DFT results

We ran B3LYP-D4/C-PCM with 12 explicit outer waters on [TiCl4(H2O)2]- (solvent: water) (S = 1/2 state in an octahedral environment) and found that its average first-shell Ti–Cl distance is 2.452 Å, its Ti–water bond distance (avg.) is 2.090 Å, its number of H-bonds donated to outer-shell waters is 4 and its number of H-bonds accepted from outer-shell waters is 6.